crystal & case & functional & remark & E_seg at the most favorable segregation site, relative to a substitutional site in bulk W (negative if bound) [eV] \\
\hline
sigma-9 (114)[11̄0] symmetric tilt grain boundary in bcc W containing Si & one solute atom per 0.85 nm² & r2SCAN meta-GGA & this method missed its lab check & -1.72 \\